Calculated properties

Compound & Symmetry & Theory & E_f [eV per atom] \\
\hline
Cu2GeY & #63 & r2SCAN & -0.5 \\
O7P2Pu & #205 & r²SCAN+U & -2.8 \\